Simulation summary

Crystal	Symmetry	Method	Hydrostatic pressure coefficient of the energy gap [meV/GPa]	Calculated volume deformation potential of the band gap a_V [eV]	Calculated hydrostatic deformation potential of the lowest direct gap (dE/d ln V) [eV]	Fractional change in magnetic moment per fractional change in volume	B [GPa]
(NH4)2ReBr6	Fm-3m	r2SCAN+rVV10	-96.7	2.01	1.63	0.12	20.8